According to r2SCAN+rVV10, C₄H₆O₄Zn [#14] has an electron mass (at 4° from the normal to the bc plane) of 3.6 m_e and an electron mass (across that direction) of 4.8 m_e.
According to DFT (r2SCAN), Mg₄Ag₂Au [#166] has a unscreened plasma energy of free electrons of 5.85 eV, a least unscreened plasma energy over polarisations of 4.50 eV, a lowest plasmon of 8.63 eV, a plasmonic quality −ε1/ε2 at 633 nm of 1.0, a sunlight absorbed by an opaque piece of 23 % and a daylight through a 10 nm film of 24 %.